1. Ca₄MgAg in P4/mmm: GAM (remark: doubtful: it includes the strain energy of another functional's geometry) energy of formation 0.0 eV/atom
2. MnCr₃Al₄B₄ in Cm: PET-OMat-S (machine-learned potential) volume 11 Å³/atom
3. Rb₂Cd₂OSe₂ in C2/m, P atom occupying a Se lattice site, on 1 of 8 sublattice sites: r²SCAN+D3(BJ)-ATM net spin moment of the cell 1 μB, largest spin moment on one atom 0.434 μB
4. YGeBi in Cmcm, (001) surface, 6.2 Å film: r²SCAN+rVV10+SOC work function 4.1 eV
5. Mn₂CoAl in F4̄3m: PBEsol+DMFT largest lasting moment of a d shell in the paramagnet 3.174 μB, largest instantaneous moment of a d shell 3.426 μB
6. W₂N₃ in Cm, neutral N vacancy (site 2 of 4), periodic cell with 30 atoms: HSE06 density of states within about 0.4 eV of the Fermi level 0.135 states/eV per atom
7. LaZrGe in P4/nmm: r²SCAN density of states within about 0.4 eV of the Fermi level 1.117 states/eV per atom
8. Mg₂LaAg in F4̄3m, Y atom occupying a La lattice site, on 1 of 8 sublattice sites: r²SCAN substitution energy 0.1 eV
9. Ta2AlC in R3m, neutral Ta interstitial, 28-atom cell: mBEEF density of states within about 0.4 eV of the Fermi level 0.353 states/eV per atom
10. TiAg2Cu3Al4 in Cm, (010) surface, 6.2 Å film: r²SCAN density of states within about 0.2 eV of the Fermi level 0.433 states/eV per atom
11. Co2Al3Si in Fd-3m, Fe substituting for Co, 1 in 8: r²SCAN substitution energy 0.5 eV
12. Ga₂Al₃P₃Sb₂ in Imm2: r²SCAN+SOC (remark: doubtful) mean electron mass 0.38 m_e
13. ScAgAs₂ in P4/nmm: OFR2 (remark: doubtful: it includes the strain energy of another functional's geometry) energy of formation -0.7 eV/atom
14. BaPt₂InSn in P2₁/m: HSE06 (remark: doubtful: it includes the strain energy of another functional's geometry) energy of formation -0.9 eV/atom
15. KEuPdO₃ in C2/m, Sr atom occupying a Eu lattice site, on 1 of 6 sublattice sites: PET-OMat-S+D3(BJ) (machine-learned potential) substitution energy 1.2 eV
16. In₃Ga₃P₂As₄ in Pm: HSE06 (remark: doubtful: it includes the strain energy of another functional's geometry) energy of mixing from In3PAs2 and Ga3PAs2 in the Pm structure 23.09 meV/atom
17. LaLu₅N₆ in C2/m: r²SCAN volume 14 Å³/atom
18. Cu₂AgInTiSe₄ in P4̄2m: PBEsol volume 24 Å³/atom
19. Ga2V2O7 in C2/m, (010) surface, 12.8 Å film: HSE06 (remark: doubtful) ionization energy 6.3 eV
20. Fe3Co3Ni in R3m: MEAM (force field) (remark: without LO-TO splitting) top optical phonon 280 cm-1
21. CdZn₇S₇Se in Pm, neutral Cd self-interstitial, 32-site supercell, all Δμ = 0 relative to the elemental phases: r²SCAN+D3(BJ)-ATM defect formation energy 3.7 eV
22. A15 Nb₃Al, Cd atom occupying an Al lattice site, 12.5% Cd doping: PBEsol density of states within about 0.4 eV of the Fermi level 1.234 states/eV per atom
23. Zn₂SeTe in P3m1, Bi atom occupying a Te lattice site (site 4 of 4), on 1 of 12 sublattice sites: PBEsol (remark: doubtful: the moment doesn't fit the electron count, so bands are partly filled on this k-mesh) net spin moment of the cell 0.526 μB, largest spin moment on one atom 0.084 μB
24. Y₂PdGa₂ in C2/m, (010) surface plane, film 8.6 angstroms in thickness: PBEsol surface energy 1.5 J/m2
25. rock-salt GaTe, Sb atom occupying a Ga lattice site, on 1 of 16 sublattice sites: TM (remark: doubtful: it includes the strain energy of another functional's geometry) substitution energy 0.5 eV
26. Cr₂CoGe in F4̄3m: PBEsol (remark: doubtful) lattice constant a 5.694 Å, density 8.474 g/cm³, mean distance to the nearest neighbour 2.466 Å, shortest distance between two atoms 2.466 Å
27. Ti₄AlAsN₂ in P6̄m2, neutral Al self-interstitial, periodic cell with 32 atoms: PBEsol density of states within about 0.4 eV of the Fermi level 0.493 states/eV per atom
28. ZrGe₃O₈ in P2: HISS shear modulus (Hill average) 95.87 GPa, Young's modulus (Hill average) 256.1 GPa, energy of mixing from GeO2 and ZrO2 in the Pbcn structure 56.28 meV/atom, Poisson's ratio (Hill average) 0.336, longitudinal speed of sound in a polycrystal 7.888 km/s, transverse speed of sound in a polycrystal 3.922 km/s
29. MoPd₅CuAg in Fmm2: r²SCAN density 11.21 g/cm³, mean distance to the nearest neighbour 2.726 Å, mean distance from Ag to its 12 nearest neighbours 2.775 Å, mean distance from Cu to its 12 nearest neighbours 2.775 Å
30. MgCdHg2Te4 in P-42m, Zn substituting for Cd, 1 in 4: r²SCAN lattice constant a 6.528 Å, lattice constant c 6.485 Å, mean distance from the doped site to its 4 nearest neighbours 2.670 Å, change in volume per atom -1.306 %
31. Ir3InB in R-3m, Tl substituting for In, 1 in 7: HSE06 (remark: doubtful: it includes the strain energy of another functional's geometry) substitution energy 1.5 eV
32. Mg₄ZnSn₃ in P4/mmm, (110) surface plane, film 4.5 angstroms in thickness: HSE06 (remark: doubtful: it includes the strain energy of another functional's geometry) surface energy 0.6 J/m2